An In atom (bonded to 6 O; 3.21 Å from the defect) at an O vacancy holding two H (charge +2; as one H on metal and a hydroxyl; the missing O was bonded to 1 In, 1 Ga and 2 Zn; nearest metals Ga at 1.8 Å, In at 2.1 Å, Zn at 2.4 Å, Zn at 2.5 Å and In at 3.5 Å) in InGaZnO₄ (amorphous, quench rate = 270 K/ps) was studied in HSE06 on r2SCAN geometries (remark: such values missed their lab check, which had only other elements; a learned potential made the glass), where its ¹¹⁵In quadrupolar coupling constant C_Q equals -208 MHz.